DFT results

crystal & system & functional & remark & shortest bond from adsorbate F to surface Zr [Å] & largest change in W-F bond length on adsorption [Å] \\
\hline
WF$_6$ on F-terminated monoclinic ZrO$_2$($\bar{1}$11), 18.0 F per nm² & intact molecule, surface coverage 0.75 nm^-2 & r2SCAN+rVV10 & the surface is metastable, as it has a lower form & 2.47 & 0.055 \\